At the ωB97M-V//r2SCAN+rVV10 level, the reaction O-Hf(MeCp)2(OMe)* + H2O + H2O → O-Hf(MeCp)2(OH)* + MeOH + H2O (co-reactant's ligand exchange; following O-H* + Hf(MeCp)2Me(OMe) → O-Hf(MeCp)2(OMe)* + CH4; the grafted Hf is bonded to one O of the surface) on α-cristobalite SiO2(101) with 4.9 single silanols per nm² (1.63 nm² cell) (remark: r2SCAN+rVV10 missed its lab check on barriers; a higher saddle may lie on the way) shows an activation barrier relative to the adsorbed state of 0.93 eV, a TS energy vs. separated reactants of -0.21 eV, an E_a,rev (from adsorbed products) of 0.24 eV and an E_a,overall incl. desorption (largest energy increase from any state to a later one) of 1.50 eV. At the HSE06-D3(BJ)//r2SCAN+rVV10 level, the reaction SnH4(g) → SnH3* + H* (dissociative adsorption) at the two atoms of one dimer (bare Si and bare Si) on otherwise H-terminated Si(001)-(2×1) (A = 2.36 nm² per surface cell) (remark: r2SCAN+rVV10 missed its lab check on barriers; a lower path may exist) shows an activation barrier relative to the adsorbed state of 0.00 eV, a TS energy vs. separated reactants of -0.68 eV and an activation energy for the back reaction of 2.14 eV.